First-principles data

compound & space group & case & functional & result \\
\hline
InGa$_{3}$As$_{2}$Bi$_{2}$ & Pmm2 & - & r2SCAN meta-GGA & calculated density 6.471 g/cc; mean nearest-neighbour (NN) spacing 2.591 Å; lattice parameter a 4.324 Å; b-axis length 8.604 Å; lattice constant c 6.151 Å; average Bi-site bond length (4 nearest neighbors) 2.738 Å \\
CdMgRb$_{2}$F$_{6}$ & Fm$\bar{3}$m & +1% (001) biaxial strain & HSE06 hybrid DFT & calculated density 4.483 g/cc; mean nearest-neighbour (NN) spacing 2.237 Å; shortest Rb–neighbor distance in the first coordination shell 3.017 Å; largest Rb–ligand distance in the first coordination shell 3.041 Å; relative change in the (001) interplanar spacing -0.645 % \\
full-Heusler AlRu$_{2}$Ti & - & - & r2SCAN meta-GGA & calculated density 8.297 g/cc; mean nearest-neighbour (NN) spacing 2.621 Å; lattice parameter a 6.053 Å; average Ru-site bond length (8 nearest neighbors) 2.621 Å \\
ZnAuLa & Pnma & - & r2SCAN meta-GGA & calculated density 9.702 g/cc; mean nearest-neighbour (NN) spacing 2.847 Å; lattice parameter a 7.415 Å; b-axis length 4.626 Å; lattice constant c 8.009 Å; average La-site bond length (16 nearest neighbors) 3.450 Å \\